crystal, symmetry, method, rigidity modulus [GPa], modulus of elasticity [GPa]
Pd5Tl, #25, DFT-r2SCAN, 36, 101
NdPtSb, #186, DFT-r2SCAN, 39, 103
Ba2La8Al2O2N3, #123, DFT-r2SCAN, 40, 102
Sr2ZnO3, Immm, DFT-PBEsol, 51, 130
Ba2NiNbO6, #186, r2SCAN+U, 79, 200
La3BSb, #221, DFT-r2SCAN, 29, 72
TaCo2Zn, #225, DFT-r2SCAN, 107, 272
CsZr4Ga2Sb2, #65, DFT-r2SCAN, 39, 97
Be7H4Te5, P1, r2SCAN+rVV10, 38, 91
CaHf3N4, #194, DFT-r2SCAN, 164, 397
BaSrZr8Tc6Bi2, Pmma, DFT-r2SCAN, 40, 101
ThHf2Se6, P-31m, r2SCAN+D4, 17, 41
TcSi22O44(PO4), #5, DFT-r2SCAN, 43, 94
Ac3Au3Sb4, I-43d, DFT-r2SCAN, 35, 91
Ba2La2GeS3, #51, DFT-PBEsol, 31, 79
Na2B5C2N3, C2/c, DFT-r2SCAN, 77, 187
FeNi8Cu6, P-3m1, DFT-r2SCAN, 80, 210
BiNb2S4, #5, r2SCAN+rVV10, 31, 82
TaGaAl2, #139, DFT-r2SCAN, 110, 264
HfPt6Sn, R-3m, DFT-r2SCAN, 83, 222
Ga4SbAsP2, #7, r2SCAN+rVV10, 48, 119
LiV4Zn3, #12, DFT-r2SCAN, 52, 136
Ca2ScSbN4, P2/c, r2SCAN+rVV10, 115, 279
HfTi2O6, #70, DFT-r2SCAN, 56, 154